C₈H₇ClN₂ [C2/c] was studied in r2SCAN+rVV10, where its E_form equals 0.01 eV/atom.
C₂H₆MnO₆S [Fddd] was studied in r2SCAN+SOC, where its MAE per unit volume equals 0.014 MJ/m³ and its MCA energy equals 0.012 meV per magnetic atom.
Within r2SCAN+rVV10 shifted to the HSE06 gap, CaAgSb [P6₃mc] is found to have a calculated absorption threshold measured from the band-gap energy of 0.71 eV, an optical absorption edge at 10 μm⁻¹ (direct transitions only) of 1.75 eV, a linear absorption coefficient (direct transitions, 589 nm) of 20 per μm and a η_max of an ideal 0.5 μm thick solar cell (direct transitions only) of 9.4 %.
Li3Ag5F8 [R-3m] was studied in r²SCAN, where its average Bader volume of Li equals 3.1 Å³, its average Bader volume of Ag equals 17.0 Å³ and its average Bader volume of F equals 12.8 Å³.
rubidium germanium iodide [Pm3̄m] was studied in r2SCAN+SOC, where its valence-band spin-splitting energy equals 0.00 meV, its valence-band spin-splitting coefficient α equals 0.00 eV Å, its split-off gap in the conduction band equals 0.19 eV, its magnitude of the conduction-band spin splitting equals 0.00 meV and its linear spin-splitting coefficient of the conduction band equals 0.00 eV Å.
ordered BaMg₀.₅Zn₁.₅Si₂ [P4̄m2] was studied in r²SCAN, where its K0 equals 62 GPa.
Within GW (G₀W₀@r2SCAN), Sr₃Al₂P₄ [C2/c] is found to have a calculated band gap Eg of 2.35 eV.
Within r²SCAN, CoPd [P4/mmm] is found to have an interband contribution to ε2 at 0.5 eV of 34, an interband contribution to ε2 at 0.75 eV of 36, an interband contribution to ε2 at 1 eV of 35, an interband contribution to ε2 at 1.25 eV of 37, an interband contribution to ε2 at 1.5 eV of 33 and an interband contribution to ε2 at 2 eV of 20.
Ni₅Zn₂Al [I4/mmm] was studied in r²SCAN, where its volume equals 11.3 A^3/atom.
Y₄NiAg₃ [P4/mmm] was studied in r²SCAN, where its Re(ε) at 633 nm equals -3.3 and its dielectric loss factor ε″ at 633 nm wavelength equals 7.5.
Within r²SCAN, Zr4InN [P2/m] is found to have a Zr 4d orbital occupancy per atom of 2.9, a band center ε_4d − EF of occupied Zr states of -1.66 eV, an In 5s orbital occupancy per atom of 1.1, a band center ε_5s − EF of occupied In states of -5.90 eV, an In 5p orbital occupancy per atom of 2.3 and a band center ε_5p − EF of occupied In states of -2.36 eV.
Within r²SCAN, Au₄InGeSb₂ [Fmmm] is found to have a Re(ε) at 633 nm of -26 and a dielectric loss factor ε″ at 633 nm wavelength of 30.
Within r²SCAN, SrFe₄Al₈ [I4/mmm] is found to have a N_4d(EF) of Sr in states/(eV·Sr atom) of 0.32, a N_3d(EF) of Fe in states/(eV·Fe atom) of 0.92 and a N_3p(EF) of Al in states/(eV·Al atom) of 0.21.
GdP5 [P21/m] was studied in r²SCAN, where its elastic stiffness constant C11 equals 105 GPa, its elastic stiffness constant C12 equals 38.3 GPa, its elastic stiffness constant C13 equals 35.2 GPa, its elastic stiffness constant C22 equals 172 GPa, its elastic stiffness constant C23 equals 35.8 GPa and its elastic stiffness constant C33 equals 141 GPa.
Within r²SCAN, Mg₃Ga₂Al [Ibam] is found to have a shear modulus μ of 30.9 GPa, a Young's modulus (Y) of 78.1 GPa, a Poisson's ratio (μ) of 0.27, a theoretical density of 3.38 g/cc, a modulus of hydrostatic compression of 55.1 GPa and an elastic anisotropy index Aᵁ of 0.20.
Sc₄NiPd₂Zn [R3̄m] was studied in r²SCAN, where its product of resistivity and electron mean free path along the least favourable axis equals 10.6 ×10⁻¹⁶ Ω m².